DFT results

cubic BN (F-43m) with Se at 3.12% of the N positions and a dopant density of 2.7 × 10²¹ /cm³, periodic array of neutral dopants, at the undoped r2SCAN lattice, no spin-orbit coupling by HSE06 on r2SCAN geometries (remark: this method missed its lab check) -> optical effective mass of the conduction electrons 0.424 m₀, plasma energy E$_p$ without background dielectric screening 2.94 eV
α-Ga2O3 (R-3c) with H on 1.04% of the O sites (6.5×10²⁰ cm⁻³), periodic array of neutral dopants, at the undoped r2SCAN lattice, no spin-orbit coupling by r2SCAN meta-GGA (remark: the same calculation in HSE06 missed its lab check) -> optical effective mass of the conduction electrons 0.411 m₀, plasma energy E$_p$ without background dielectric screening 1.47 eV
F-43m phase of ZnTe with Br-for-Te substitution at 6.25% of the Te positions (doping level 1.1×10²¹ cm⁻³), periodic array of neutral dopants, at the undoped r2SCAN+rVV10 lattice, no spin-orbit coupling by HSE06 on r2SCAN geometries (remark: this method missed its lab check; the band is ill-defined at some k-points; the mass is rough, as the band is strongly mixed; the sampled k-points may miss some valleys) -> optical effective mass of the conduction electrons 0.312 m₀, plasma energy E$_p$ without background dielectric screening 2.22 eV
anatase TiO$_2$ (I41/amd) doped with Cl on 3.12% of the O sites (1.8×10²¹ cm⁻³), periodic array of neutral dopants, at the undoped r2SCAN lattice, site symmetry m, no spin-orbit coupling by r2SCAN meta-GGA (remark: the same calculation in HSE06 missed its lab check) -> optical effective mass of the conduction electrons 1.35 m₀, plasma energy E$_p$ without background dielectric screening 1.37 eV
InGaZnO$_4$ (space group R3m) with 4% Ta substitution on the In sublattice (4.9×10²⁰ cm⁻³), crystal with Ga and Zn in separate layers, periodic array of neutral dopants, at the undoped r2SCAN lattice, no spin-orbit coupling by LAK on r2SCAN geometries (remark: the same calculation in HSE06 missed its lab check) -> optical effective mass of the conduction electrons 0.523 m₀, plasma energy E$_p$ without background dielectric screening 1.61 eV
F-43m phase of BP with Sn-for-B substitution at 6.25% of the B positions (doping level 2.7×10²¹ cm⁻³), periodic array of neutral dopants, at the undoped r2SCAN lattice, no spin-orbit coupling by r2SCAN meta-GGA (remark: the same calculation in HSE06 missed its lab check) -> optical effective mass of the conduction electrons 0.448 m₀, plasma energy E$_p$ without background dielectric screening 2.87 eV
BP (F-43m) with Ge on 6.25% of the B sites (2.7×10²¹ cm⁻³), periodic array of neutral dopants, at the undoped r2SCAN lattice, no spin-orbit coupling by HSE06 on r2SCAN geometries (remark: this method missed its lab check) -> optical effective mass of the conduction electrons 0.420 m₀, plasma energy E$_p$ without background dielectric screening 2.97 eV